ZrCo3Ni3Si6 in Cmm2 by LDA (remark: doubtful: it includes the strain energy of another functional's geometry) → energy of mixing from ZrCo6Si6 and ZrNi6Si6 in the P6/mmm structure 8.025 meV/atom